Calculated properties

Formula & Symmetry & Case & observed & Method & Remark & Theoretical VBM–CBM gap [eV] \\
\hline
(001) cubic VC surface & - & 10.3 Å thin film & bulk VC (NaCl type, Fm-3m): band gap 0 eV (a metal, no gap) & WC & - & 0.00 \\
Zn$_2$PI & P3m1, No. 156 & - & - & HSE06@PBE & - & 1.77 \\
(11$\bar{2}$0) CdSnTe$_2$ surface & R$\bar{3}$m, No. 166 & 8.9 Å thin film & - & GGA-PBE & - & 0.36 \\
InP & - & (110) slab, about 8 Å thick, with gallium in place of the outermost indium & - & PW91 & - & 0.00 \\
HfPbSi4N8 & P1 & - & - & HSEsol & - & 1.90 \\
As2Se3 & C2/m & - & As2Se3 (amorphous): optical gap 1.76 eV (300 K, liquid quenched) & GLLB-SC & - & 0.90 \\
Hf$_3$ZrS$_{12}$ & - & free-standing 2D crystal & - & GGA-PBEsol & - & 0.96 \\
t-HfO$_2$ & - & - & HfO2 (phase not stated): band gap 5.8 eV & HSE06 hybrid DFT & - & 6.18 \\
zinc-blende ZnSe & F-43m & (110) surface, 11.8 Å film & ZnSe (F-43m): band gap 2.7 eV (p-type) & GGA-PBE & - & 1.88 \\
low quartz (SiO$_2$) & - & (10$\bar{1}$0) slab, 7.1 Å thin film & bulk SiO2 (quartz, P3121): band gap 9.0 eV (approximate) & HSE06 hybrid DFT & doubtful: the cell's symmetry or starting geometry may have kept it from a lower structure & 3.78 \\
PbHgSeTe & P6$_3$mc, No. 186 & free-standing 2D crystal, 1L nanosheet & - & HSEsol & - & 1.03 \\
Cd2Zn3S4Te & R3m & - & - & GGA-PBE & - & 0.00 \\
CuZnO$_2$ & - & (110) slab, film thickness ca. 8 Å, Miller indices {110} in the underlying tetragonal lattice, Pb substitution at the outermost Cu positions & - & HSE03 & - & 1.55 \\
diamond cubic Si & Fd$\bar{3}$m, No. 227 & - & band gap 1.12 eV (cubic, 298 K) & HSE06 hybrid DFT & - & 1.17 \\
Cd2Zn3S3Se2 & R3m & (11-20) surface, 7.9 Å film & - & GGA-PBE & - & 2.08 \\
(001) B1 MgO surface & - & 10.5 Å thin film & bulk MgO (NaCl type, Fm-3m): band gap 8.0 eV & PBE+D3(BJ) & - & 3.69 \\